Computed values

[r2SCAN+rVV10] SiMe3Cl adsorbed on bare α-Al2O3(1-102), molecularly adsorbed at 0.82 per nm² (remark: at best metastable, as a reacted form is lower in r2SCAN+rVV10): shortest adsorbate–surface Cl–Al distance = 2.49 Å, maximum adsorption-induced Si–Cl bond length change = 0.060 Å